Calculated properties

With HSE06 on r2SCAN geometries, we obtain for a Ga atom (bonded to 5 O at 1.85 to 2.22 Å) in amorphous 1:2:1 indium-gallium-zinc oxide (non-defective cell, melt-quench realization 5) (remark: such values missed their lab check; a learned potential made the glass) a NQCC C_Q for Ga-71 of 17.0 MHz.